DFT results

At the r2SCAN level, a V_O–2H complex near the SiO2/GaN(1-100) interface (depth in a-SiO2 = 0.7 Å, relative to interface 1) (remark: one site in one model; includes a wider rearrangement of the stack; not checked against measurements) shows a binding energy (positive if bound) relative to 2 separate atoms of interstitial H 4.6 Å into the amorphous SiO2 (Fermi level at the VBM of GaN) of -0.57 eV and a binding energy (positive if bound) relative to 2 separate atoms of interstitial H 4.6 Å into the amorphous SiO2 (Fermi level at mid-gap of GaN) of 0.10 eV.